Computed values

a single V adatom on W(100) | RPBE (remark: the same calculation in r2SCAN+rVV10 missed its lab check on barriers) | minimum activation energy for surface diffusion by hopping 1.311 eV | hopping barrier in the direction with the second-lowest diffusion barrier 1.762 eV | exchange diffusion barrier with a surface atom 2.096 eV
copper dialuminide (space group I4/mcm), interstitial C paired with Si substituting for Cu, θ phase structure, 96-site supercell, 3.22 Å apart, sharing no host neighbours, C beside 4 Al | PBEsol on rescaled r2SCAN geometries (remark: not checked against measurements; the lone Si has another site of nearly the same energy; may not be converged with the k-mesh) | binding energy Eb (positive values indicate an attractive interaction) 0.003 eV